DFT results

Crystal; Space group; Functional; Calculated excess of the smallest direct bandgap over the fundamental bandgap at the DD-RSH-CAM level [eV]
BiInBr6; R-3; DD-RSH-CAM with spin-orbit coupling; 0.17